DFT results

According to r2SCAN meta-GGA, ScBN2 [I-42d] has a volume of 8.6 Å³ per atom.
At the r2SCAN meta-GGA level, Li₂NdTe₂ [P-3m1, trigonal] shows a volume of 26.7 Å³ per atom.